Computed values

* RuNiSi4 (space group R-3m), external pressure of 9 GPa: PBEsol cell length a 3.792 Å, c 19.14 Å, ρ_calc 5.686 g/cc, mean nearest-neighbour distance 2.311 Å, minimum distance from Ru to its nearest neighbors 2.370 Å, distance from Ru to its farthest first-shell neighbor 2.415 Å
* W2Mo2Ge3Si5 (space group Pm), uniaxial strain ε = +1% along [010]: LDA (remark: doubtful: the average over energy may be far from the value at the Fermi level itself, and can even change the other way) D(E) averaged from about 0.4 eV below to about 0.4 eV above E_F 0.172 states/eV per atom
* Ir2Co3AgAl6 (space group P-3m1): PBE atomic volume 13.2 Å³/atom
* V4C3Si (space group P6_3/mmc), in the unit cell of Nb4C3Si: PET-MAD-S 1.6 (machine-learned potential) lowest zone-center optical phonon frequency (negative if imaginary) 30.43 cm⁻¹
* HfZrN2 (space group P-6m2): LAK atomic volume 12.1 Å³/atom
* Y3Sc4AlN8 (space group Pmmm): PET-OMat-S (machine-learned potential) ΔE_f -1.69 eV per atom
* LiBiO3 (space group R-3c): LDA (remark: doubtful: it includes the strain energy of another functional's geometry) ΔE_f -1.48 eV per atom
* InAlN2 (space group R3m), external pressure of 6 GPa: GW (G0W0 from PBEsol) calculated direct gap E_g,dir 1.942 eV; vs experimental value: Al0.5In0.5N (alloy, wurtzite, P63mc): optical gap = 2.56 eV (film, sputtered on sapphire, degenerate n-type 10^20-10^21 cm-3, Burstein-Moss shifted)
* AlN: PBEsol ΔE_f -1.47 eV per atom; vs experimental value: formation enthalpy = -76.1 kcal/mol (298 K, dissociation pressure)
* CuGaAsCl (space group I2_12_12_1), external pressure of 8 GPa: MS2 calculated E_gap 0.75 eV
* Li6Cr2O7 (space group P21/c): PBE+U ΔE_f -2.20 eV per atom
* Li2CdPb (space group Fm-3m): revPBE lowest zone-center optical phonon frequency (negative if imaginary) 64.90 cm⁻¹
* TiOsP (space group P-62m), (10-10)-plane biaxial strain: -2%: PET-OMat-S (machine-learned potential) strain energy per atom 14.97 meV/atom, average in-plane normal stress (+ tensile, − compressive) -8.827 GPa
* Eu4Ir7Rh3B4 (space group R-3m): PBE+U cell length a 5.571 Å, c 31.64 Å
* SrH4O3 (space group Pmc2_1), (100)-plane biaxial strain: -0.8%: optB88-vdW strain energy per atom 0.325 meV/atom, average in-plane normal stress (+ tensile, − compressive) -0.708 GPa
* FeCo2Pt (space group Fm-3m), in the unit cell of FeCo2Ge: PBE mean nearest-neighbour distance 2.484 Å, mean distance d_avg of the 8 nearest atoms from the Pt site 2.484 Å